the gas-phase protolysis BCl2I + HI → BClI2 + HCl; transition-state theory with Eckart tunneling on ωB97M-V//ωB97X-D3(BJ) (remark: this method missed its lab check on rates); log10(k∞/cm³ molecule⁻¹ s⁻¹) at 100 °C -28.3; log10(k∞/cm³ molecule⁻¹ s⁻¹) at 200 °C -25.1; log10(k∞/cm³ molecule⁻¹ s⁻¹) at 300 °C -23.0; log10(k∞/cm³ molecule⁻¹ s⁻¹) at 400 °C -21.4
bimolecular gas-phase abstraction step F + Al(CH3)2Cl → Al(CH2)(CH3)Cl + HF; transition-state theory with Eckart tunneling on PBE0-D3(BJ)//ωB97X-D3(BJ) (remark: in ωB97M-V at 300 °C it's limited by collisions, so only an upper bound; overstated, as the saddle lies below the reactants; the pair may be trapped as a complex); log10(k∞/cm³ molecule⁻¹ s⁻¹) at 100 °C -9.3; log10(k∞/cm³ molecule⁻¹ s⁻¹) at 200 °C -9.2; log10(k∞/cm³ molecule⁻¹ s⁻¹) at 300 °C -9.2; log10(k∞/cm³ molecule⁻¹ s⁻¹) at 400 °C -9.1
gas-phase proton-transfer reaction AlH(C2H5)2 + H2 → AlH2(C2H5) + C2H6; transition-state theory with Eckart tunneling on PW6B95-D3(BJ)//ωB97X-D3(BJ) (remark: the same calculation in ωB97M-V missed its lab check on rates); log10(k∞/cm³ molecule⁻¹ s⁻¹) at 100 °C -25.9; log10(k∞/cm³ molecule⁻¹ s⁻¹) at 200 °C -23.1; log10(k∞/cm³ molecule⁻¹ s⁻¹) at 300 °C -21.3; log10(k∞/cm³ molecule⁻¹ s⁻¹) at 400 °C -19.9
gas-phase abstraction Rh(EtCp)(chd) + OH → Rh(cyclo[C(CH2CH2)CHCHCHCH])(chd) + H2O, chd: 1,3-cyclohexadiene; transition-state theory with Eckart tunneling on PW6B95-D3(BJ)//ωB97X-D3(BJ) (remark: not checked against measurements; overstated, as the saddle lies below the reactants); log10(k∞/cm³ molecule⁻¹ s⁻¹) at 100 °C -11.4; log10(k∞/cm³ molecule⁻¹ s⁻¹) at 200 °C -11.8; log10(k∞/cm³ molecule⁻¹ s⁻¹) at 300 °C -12.1; log10(k∞/cm³ molecule⁻¹ s⁻¹) at 400 °C -12.2
the gas-phase abstraction MoO2Cl2 + GeH3 → MoO2Cl + GeH3Cl; transition-state theory with Eckart tunneling on ωB97M-V//ωB97X-D3(BJ) (remark: not checked against measurements; part of the path wasn't followed, so the barrier may be higher; overstated, as the saddle lies below the reactants); log10(k∞/cm³ molecule⁻¹ s⁻¹) at 100 °C -12.5; log10(k∞/cm³ molecule⁻¹ s⁻¹) at 200 °C -12.8; log10(k∞/cm³ molecule⁻¹ s⁻¹) at 300 °C -12.9; log10(k∞/cm³ molecule⁻¹ s⁻¹) at 400 °C -13.0
gas-phase protolysis NbH3Cp2 + CH3OH → NbH2(CH3O)Cp2 + H2; transition-state theory with Eckart tunneling on PW6B95-D3(BJ)//ωB97X-D3(BJ) (remark: the same calculation in ωB97M-V missed its lab check on rates); log10(k∞/cm³ molecule⁻¹ s⁻¹) at 100 °C -33.7; log10(k∞/cm³ molecule⁻¹ s⁻¹) at 200 °C -29.6; log10(k∞/cm³ molecule⁻¹ s⁻¹) at 300 °C -26.9; log10(k∞/cm³ molecule⁻¹ s⁻¹) at 400 °C -24.9
gas-phase ligand exchange Cu(dmap)2 + SiH(CH3)3 → CuH(dmap) + Si(CH3)3(OCH(CH2N(CH3)2)(CH3)), dmap: 1-dimethylamino-2-propoxide; transition-state theory with Eckart tunneling on ωB97M-V//ωB97X-D3(BJ) (remark: not checked against measurements); log10(k∞/cm³ molecule⁻¹ s⁻¹) at 100 °C -22.3; log10(k∞/cm³ molecule⁻¹ s⁻¹) at 200 °C -21.0; log10(k∞/cm³ molecule⁻¹ s⁻¹) at 300 °C -20.1; log10(k∞/cm³ molecule⁻¹ s⁻¹) at 400 °C -19.5
gas-phase protolysis Ti(N(CH3)2)3Cp + CH3OH → Ti(N(CH3)2)3(CH3O) + CpH; transition-state theory with Eckart tunneling on PBE0-D3(BJ)//ωB97X-D3(BJ) (remark: the same calculation in ωB97M-V missed its lab check on rates; part of the path wasn't followed, so the barrier may be higher); log10(k∞/cm³ molecule⁻¹ s⁻¹) at 100 °C -22.4; log10(k∞/cm³ molecule⁻¹ s⁻¹) at 200 °C -20.9; log10(k∞/cm³ molecule⁻¹ s⁻¹) at 300 °C -19.9; log10(k∞/cm³ molecule⁻¹ s⁻¹) at 400 °C -19.1
the gas-phase protolysis TaCp(CO)4 + N2H4 → Ta(NH2NH)(CO)4 + CpH; transition-state theory with Eckart tunneling on r2SCAN-D4//ωB97X-D3(BJ) (remark: the same calculation in ωB97M-V missed its lab check on rates); log10(k∞/cm³ molecule⁻¹ s⁻¹) at 100 °C -28.9; log10(k∞/cm³ molecule⁻¹ s⁻¹) at 200 °C -26.0; log10(k∞/cm³ molecule⁻¹ s⁻¹) at 300 °C -24.1; log10(k∞/cm³ molecule⁻¹ s⁻¹) at 400 °C -22.7
gas-phase reaction Hf(CH3O)(MeCp)2(CH3) + cyclo[OSiH2OSiH2OSiH2] → Hf(OSiH2OSiH2OSiH2OCH3)(MeCp)2(CH3), second reactant: a molecular model of a siloxane ring of three Si; surface modeled: silica; transition-state theory with Eckart tunneling on r2SCAN-D4//ωB97X-D3(BJ) (remark: not checked against measurements; overstated, as the saddle lies below the reactants); log10(k∞/cm³ molecule⁻¹ s⁻¹) at 100 °C -19.9; log10(k∞/cm³ molecule⁻¹ s⁻¹) at 200 °C -19.4; log10(k∞/cm³ molecule⁻¹ s⁻¹) at 300 °C -19.0; log10(k∞/cm³ molecule⁻¹ s⁻¹) at 400 °C -18.7
bimolecular gas-phase exchange GaF3 + SiH(CH3)3 → GaHF2 + SiF(CH3)3; transition-state theory with Eckart tunneling on CCSD(T)//ωB97X-D3(BJ) (remark: not checked against measurements; overstated, as the saddle lies below the reactants; its basis overbinds saddles with such heavy atoms, so the barrier is probably too low); log10(k∞/cm³ molecule⁻¹ s⁻¹) at 100 °C -12.7; log10(k∞/cm³ molecule⁻¹ s⁻¹) at 200 °C -13.1; log10(k∞/cm³ molecule⁻¹ s⁻¹) at 300 °C -13.3; log10(k∞/cm³ molecule⁻¹ s⁻¹) at 400 °C -13.4
bimolecular gas-phase exchange Al(CH3)2Cl + SiH2I2 → Al(CH3)2I + SiH2ClI; transition-state theory with Eckart tunneling on ωB97M-V//ωB97X-D3(BJ) (remark: not checked against measurements); log10(k∞/cm³ molecule⁻¹ s⁻¹) at 100 °C -22.0; log10(k∞/cm³ molecule⁻¹ s⁻¹) at 200 °C -20.6; log10(k∞/cm³ molecule⁻¹ s⁻¹) at 300 °C -19.6; log10(k∞/cm³ molecule⁻¹ s⁻¹) at 400 °C -18.9
gas-phase proton-transfer reaction Ti(OH)3F + H2O → Ti(OH)4 + HF; transition-state theory with Eckart tunneling on ωB97M-V//ωB97X-D3(BJ) (remark: this method missed its lab check on rates); log10(k∞/cm³ molecule⁻¹ s⁻¹) at 100 °C -19.0; log10(k∞/cm³ molecule⁻¹ s⁻¹) at 200 °C -17.9; log10(k∞/cm³ molecule⁻¹ s⁻¹) at 300 °C -17.2; log10(k∞/cm³ molecule⁻¹ s⁻¹) at 400 °C -16.7
the gas-phase protolysis SiF2(OH)2 + H2O → SiF(OH)3 + HF; transition-state theory with Eckart tunneling on PBE0-D3(BJ)//ωB97X-D3(BJ) (remark: the same calculation in ωB97M-V missed its lab check on rates); log10(k∞/cm³ molecule⁻¹ s⁻¹) at 100 °C -26.7; log10(k∞/cm³ molecule⁻¹ s⁻¹) at 200 °C -24.2; log10(k∞/cm³ molecule⁻¹ s⁻¹) at 300 °C -22.5; log10(k∞/cm³ molecule⁻¹ s⁻¹) at 400 °C -21.3
gas-phase abstraction Ta((CH3)3CN)(N(CH3)2)3 + CH3 → Ta((CH3)3CN)(CH3NCH2)(N(CH3)2)2 + CH4; transition-state theory with Eckart tunneling on r2SCAN-D4//ωB97X-D3(BJ) (remark: not checked against measurements); log10(k∞/cm³ molecule⁻¹ s⁻¹) at 100 °C -15.0; log10(k∞/cm³ molecule⁻¹ s⁻¹) at 200 °C -14.6; log10(k∞/cm³ molecule⁻¹ s⁻¹) at 300 °C -14.3; log10(k∞/cm³ molecule⁻¹ s⁻¹) at 400 °C -14.1
gas-phase oxidative addition of SiHCl3 to Pt(CH3)2 to form PtH(SiCl3)(CH3)2; transition-state theory with Eckart tunneling on ωB97M-V//ωB97X-D3(BJ) (remark: this method missed its lab check on rates; in ωB97M-V at 300 °C it's limited by collisions, so only an upper bound; overstated, as the saddle lies below the reactants; may be far slower at low pressure); log10(k∞/cm³ molecule⁻¹ s⁻¹) at 100 °C -9.6; log10(k∞/cm³ molecule⁻¹ s⁻¹) at 200 °C -9.6; log10(k∞/cm³ molecule⁻¹ s⁻¹) at 300 °C -9.5; log10(k∞/cm³ molecule⁻¹ s⁻¹) at 400 °C -9.5